r²SCAN run on ordered Ge0.75Si0.25O2 (P3221, #154) finished: energy of formation = -2.1 eV/atom